Simulation summary

formula & space group & theory & S-wave velocity of the polycrystalline material [km/s] & Debye temperature from elastic constants [K] \\
\hline
monoclinic Ca$_{4}$As$_{7}$P & Cm, #8 & MACE-MPA-0 (machine-learned potential) & 2.417 & 283.2 \\